learned potential, on a structure that it relaxed and DFT didn't gives the (101) facet of NbPt2 (Immm) an adsorption energy of NH3 predicted by a machine-learned interatomic potential on its own optimized structure, with no DFT optimization of -1.41 eV.